First-principles data

reaction NbCl2(g) + e⁻ → NbCl⁺(g) + Cl⁻(g) + e⁻; r2SCAN-D4//ωB97X-D3(BJ) (remark: not checked against measurements); thermochemical threshold energy at 0 K: 8.73 eV
gaseous LaCl3(OMe2)⁺, doublet, cation of: trichloro(dimethyl ether)lanthanum; ωB97X-D3(BJ); highest Hirshfeld spin population on one Cl atom: 0.51; Hirshfeld spin population on the dimethyl ether ligand: 0.00
gaseous GaHBr2, name: dibromohydridogallium; PBE0-D3(BJ)//ωB97X-D3(BJ); vertical ionization energy: 10.39 eV
cubic RhSi (P213), isolated [100] wire in vacuum, 1.15 nm in diameter,, modeled as a periodic Rh19Si19 cell of 38 atoms; RPBE on rescaled r2SCAN geometries (remark: this method missed its lab check on elements' work functions); work function: 4.59 eV
TiN(111) fully covered by NH groups sitting where the next N atoms would be, tetrakis(dimethylamido)hafnium adsorbed, slab cell with a surface area of 0.93 nm²; optB88-vdW//r2SCAN+rVV10 (remark: not checked against measurements); molecular adsorption energy (negative if bound): -1.11 eV
gaseous SbS2, name: antimony disulfide; binary-encounter-Bethe (BEB) theory on Hartree-Fock orbitals with an ωB97M-V threshold (remark: not checked against measurements; its ionization threshold is unsure); total electron-impact ionization cross section at 70 eV: 11.5 Å²; total electron-impact ionization cross section at 100 eV: 10.6 Å²; total electron-impact ionization cross section at 200 eV: 7.69 Å²; total electron-impact ionization cross section at 500 eV: 4.22 Å²; total electron-impact ionization cross section at 1000 eV: 2.49 Å²
amorphous InGaZnO4 with an O vacancy, quenched at a rate of 270 K/ps; r²SCAN (remark: a learned potential made the glass; probably too shallow; leaves out levels buried in the valence band; some of its traps are shallow in r2SCAN, and may ionise in a larger cell); standard deviation over sites of the filled Kohn-Sham defect level (charge 0): 0.32 eV
low-cristobalite SiO2(101) (single-silanol coverage: 4.9 nm⁻²), band of the symmetric N-H stretch of NH2 bonded to Hf and N (one mode per cell) at the reacting site after the step O-HfCl3* + N2H4 → O-HfCl2(NHNH2)* + HCl (earlier: HfCl4 binds at O-H and loses Cl as HCl), A_cell = 1.6 nm²; r2SCAN+rVV10 (remark: such values missed their lab check in r2SCAN+rVV10; the product may have lower forms); harmonic wavenumber: 3429 cm-1; anharmonic wavenumber (Morse estimate): 3263 cm-1; harmonic wavenumber with D in place of H: 2474 cm-1
Li + Nb system (two neutral atoms in free space), lowest-energy state found, classical scattering from the repulsive branch, as a function of c.m. collision energy; scalar-relativistic Hartree-Fock (remark: not checked against measurements); momentum-transfer cross section (at 100 eV): 2.05 Å²; momentum-transfer cross section (at 300 eV): 1.04 Å²; momentum-transfer cross section (at 1000 eV): 0.440 Å²; momentum-transfer cross section (at 3000 eV): 0.164 Å²
InGaZnO4 (R3m) with W on 11.1% of the Zn sites (1.4×10²¹ cm⁻³), crystal with Ga and Zn in separate layers, periodic array of neutral dopants, at the undoped r2SCAN lattice, site symmetry m, no spin-orbit coupling; HSE06 on r2SCAN geometries (remark: not checked against measurements); share of the conduction band edge on W: 0.9 %; spin splitting of the conduction band edge (minority minus majority): 0.033 eV
monoclinic ZrO2, As at the Zr position, defects of charge -1 at 1×10²⁰ cm⁻³, 300 K, single-mode relaxation time approximation, no scattering by free electrons or holes; HSE06 (partly with r2SCAN force constants) + T-matrix and Boltzmann transport (remark: the same calculation in r2SCAN missed its lab check on dopants that give free carriers; the defect's scattering is probably a little low; the host's anharmonic force constants fit less well than usual); phonon frequency (below which 50% of the heat is carried): 2.7 THz; phonon mean free path (below which 50% of the heat is carried): 30 nm
interstitial H in amorphous In-Ga oxide (In:Ga = 2:1), 180-atom sample no. 3; HSE06 + transition-state theory with r2SCAN prefactors (remark: a learned potential made the glass; the activation energy is too high, to judge by measurements); activation energy of the defect's diffusivity (charge +1, 100 to 400 °C): 1.46 eV; log10 of the diffusivity's Arrhenius prefactor in cm²/s (charge +1, 100 to 400 °C): -0.9
WSi2 (I4/mmm), dissolved Ta, rich limits set by the pure elements or spontaneous vacancies, ignoring other compounds; r²SCAN (remark: not checked against measurements; may not be converged with the cell's size; this route is in doubt); equilibrium activation energy of diffusion as an interstitial, from its most stable site (W-rich): 10.28 eV; equilibrium activation energy of diffusion as an interstitial, from its most stable site (Si-rich): 11.21 eV
bond scission in CH2C(C)CH* to give CH2CC* and CH* on Ru(0001) with a pre-existing CN adlayer of density 3.9 nm⁻², lateral cell area: 1.02 nm²; optB88-vdW//rev-vdW-DF2 (remark: the same calculation in rev-vdW-DF2 missed its lab check on clean surfaces' barriers); activation barrier from the adsorbed reactant: 0.71 eV; energy of the transition state less that on the clean surface, both relative to the gas: 0.40 eV
an O vacancy near the interface of amorphous HfO2 on amorphous InGa3Zn2O8, 2.6 Å into the amorphous InGa3Zn2O8 from interface 2, total charge +2, reaction: H in the O vacancy + H on a nearby anion → the vacancy + H2; HSE (remark: one path at one site in one model; not checked against measurements); reverse barrier: 0.21 eV
4H-SiC (P63mc), Zn on C's site, 4H polytype, hexagonal (h) C site, neutral, 2 unpaired electrons, 1e20 defects/cm³; PBEsol (partly with r2SCAN force constants) + T-matrix and Boltzmann transport (remark: the same calculation in r2SCAN missed its lab check; leaves out scattering by the defect's spin or reorientation; from a small supercell, whose images affect the defect strongly; sensitive to a small gap between the defect's levels); mean phonon-defect scattering rate from the mass change alone (2 THz): 0.34 ns⁻¹; mean phonon-defect scattering rate from the mass change alone (3 THz): 2.1 ns⁻¹; mean phonon-defect scattering rate from the mass change alone (4 THz): 9.7 ns⁻¹; mean phonon-defect scattering rate from the mass change alone (6 THz): 150 ns⁻¹; mean phonon-defect scattering rate from the mass change alone (8 THz): 92 ns⁻¹; mean phonon-defect scattering rate from the mass change alone (12 THz): 59 ns⁻¹
Al0.25Ga0.75N(0001) with co-adsorbed H on surrounding sites, reaction NH3(g) + CH3* → NH2* + CH4(g) (exchange with a surface group; the molecule's H atom bonds to the surface group's C atom, and the rest of the molecule stays on the surface) at a surface Ga atom, fractional H surface coverage 0.75, Ga-H at a neighbouring site, slab supercell with 1.04 nm² surface area per side; rev-vdW-DF2//r2SCAN+rVV10 (remark: not checked against measurements; includes a rearrangement after desorption; one random arrangement of the alloy); desorption energy of the gaseous product: -0.19 eV
transition state for O penetration into the Nb(110) surface, oxygen coverage 1.6 nm⁻², connecting the most favorable sites on the surface and at most 2.15 Å beneath it; rev-vdW-DF2; largest displacement of a host atom: 0.58 Å; strain energy of the host lattice: 0.79 eV
clean Si(001)-2x1, rebonded SB-stepped, reaction SiHCl3(g) → SiCl3* + H* (dissociative adsorption) at two neighbouring rebonded atoms at a step's foot (bare Si and bare Si), lateral cell area of 4.73 nm²; transition-state theory on r2SCAN+rVV10 (remark: this method missed its lab check on barriers; a structure isn't fully relaxed; the steps were kept buckled, though a level form with spins is lower in some methods); log10 of the rate constant of crossing the barrier in s⁻¹ (from the adsorbed state, 800 °C): 11.8; log10 of the rate constant of crossing the barrier in s⁻¹ (from the adsorbed state, 1000 °C): 11.9
clean TiSi2(001) with the C54 structure, reaction MoO2Cl2 → MoO2Cl2* (between the inhibitors) at a full inhibitor layer of pyridine (bound by pyridine → C5H4N* + H*; 3.8 per nm²), 1.57 nm² supercell, gas pressure 10 Pa; transition-state theory on optB88-vdW//r2SCAN+rVV10 (remark: not checked against measurements; a lower path may exist; from a constrained structure, not a true saddle; the adsorbed precursor is ionized, so this holds only at about one per cell; the product can fall back, so it assumes a further step that takes 1 s; the slab has a lower form; the top may be a constrained point on the way into the layer; with estimated vibrations); log10 of the net rate per site in s⁻¹, ignoring competing reactions (250 °C): 3.4; log10 of the net rate per site in s⁻¹, ignoring competing reactions (400 °C): -0.4; log10 of the net rate per site in s⁻¹, ignoring competing reactions (550 °C): -2.8
a-InZnO (In:Zn = 1:2), In atom (bonded to 5 O at 2.11 to 2.25 Å), pristine, quenched model 1; HSE06 on r2SCAN geometries (remark: such values missed their lab check, which had only other elements; a learned potential made the glass); quadrupole coupling C_Q of ¹¹⁵In: 269 MHz
a-InGaO (In:Ga = 1:2), Ga atom (bonded to 5 O; 3.72 Å from the defect) at interstitial H (charge -1; as H on metal; nearest metals Ga at 1.5 Å, Ga at 2.2 Å, Ga at 2.8 Å, Ga at 3.1 Å and Ga at 3.7 Å); HSE06 on r2SCAN geometries (remark: such values missed their lab check; a learned potential made the glass; usually not the lowest form at this charge; includes a lasting rearrangement of the glass); quadrupole coupling C_Q of ⁷¹Ga: -30.3 MHz
fluorinated anatase TiO2(101), with 5.2 terminal F and 5.2 bridging F per nm², etch step *TiF2 + HF(g) → *TiF2-F + H (on 1 F) (HF splitting its H-F bond), 1.16 nm² cell; r2SCAN+rVV10 (remark: charges from the smooth valence density); Bader charge of the reacting O atom at the transition state: -1.16 e; Bader charge of the reacting Ti atom at the transition state: 2.41 e; Bader charge of the reacting F atom at the transition state: -0.71 e; Bader charge of the reacting H atom at the transition state: 0.74 e
carbon-depositing step CCCC* → CCC* + C* on silicon-terminated TaSi2(10-12); rev-vdW-DF2 (remark: this method missed its lab check; the surface itself rearranges); activation barrier from the adsorbed reactant: 1.67 eV
AlN:Gd (16.7 cat%), layered hexagonal structure with the layers fixed flat, σ = 0, single SQS configuration, Al40Gd8N48; LDA (remark: not checked against measurements); energy relative to the wurtzite phase: 219.3 meV per formula unit
N_O defect in a-In-Ga-Zn-O with a cation ratio of In:Ga:Zn = 1:1:2, where the host O had bonds of 1.88 Å to Ga and 2.02, 2.07 and 2.08 Å to Zn, Fermi level at the bottom of the conduction band, with respect to 1/2 N2 and 1/2 O2; HISS (remark: a learned potential made the glass; not checked against measurements, and a related check on crystals missed; one site in one model; may include the glass's own relaxation; includes a lasting rearrangement of the glass); formation energy (charge -1): 2.88 eV
zincblende GaP, Ga vacancy, charge -2, spin 1/2, about C3v symmetry, nucleus: P with 3 Ga at 2.35 to 2.36 Å, with the most spin; PBEsol on HSE06 geometries (remark: the isotropic part lacks core polarization; in a test radical the isotropic part was over 25% off the all-electron value); isotropic ³¹P hyperfine coupling a: 371 MHz; axial ³¹P hyperfine coupling b (A∥ = a + 2b): 155 MHz
gas-phase oxidative addition Rh(EtCp) + H2 → RhH2(EtCp); ωB97M-V//ωB97X-D3(BJ) (remark: this method missed its lab check on transition metals' reaction enthalpies); reaction enthalpy at 298 K: -115.1 kJ/mol; Gibbs energy of reaction at 100 °C and 1 bar: -64.5 kJ/mol; Gibbs energy of reaction at 200 °C and 1 bar: -50.8 kJ/mol; Gibbs energy of reaction at 300 °C and 1 bar: -36.9 kJ/mol; Gibbs energy of reaction at 400 °C and 1 bar: -23.0 kJ/mol
BaPt (P63/mmc), r2SCAN structure; HSE; mean Fermi velocity: 6.17 ×10⁵ m/s
gas-phase reaction SnH3(OMe) → SnH2 + MeOH; ωB97M-V//PBE0-D3(BJ) (remark: not checked against measurements); activation enthalpy at 298 K (one step): 198.5 kJ/mol; Gibbs energy of activation at 298 K and 1 bar (one step): 198 kJ/mol; Gibbs energy of activation at 500 K and 1 bar (one step): 197 kJ/mol; Gibbs energy of activation at 700 K and 1 bar (one step): 197 kJ/mol
an isolated pair of neutral Kr and Ir atoms, lowest electronic state found, relative to the separate atoms; scalar-relativistic LDA (remark: not checked against measurements); interaction energy (0.35 Å apart): 9416.6 eV; interaction energy (0.4 Å apart): 6473.8 eV; interaction energy (0.45 Å apart): 4562.4 eV; interaction energy (0.5 Å apart): 3243.8 eV; interaction energy (0.6 Å apart): 1707.0 eV; interaction energy (0.7 Å apart): 972.7 eV
amorphous Ga2O3, O atom (neighbours Ga at 1.84 Å (which has 4 O), Ga at 1.90 Å (5 O), Ga at 1.94 Å (3 O); 2.7 Å from the defect) at an O vacancy (charge +1; the missing O was bonded to 3 Ga; nearest metals Ga at 1.9 Å, Ga at 2.2 Å, Ga at 2.6 Å, Ga at 2.7 Å and Ga at 2.9 Å); HSE06 on r2SCAN geometries (remark: not checked against measurements; a learned potential made the glass; this form is never the stable one in HSE06); isotropic ¹⁷O hyperfine coupling: -133 MHz; principal ¹⁷O hyperfine value (smallest in size): -123 MHz; principal ¹⁷O hyperfine value (middle in size): -123 MHz; principal ¹⁷O hyperfine value (largest in size): -153 MHz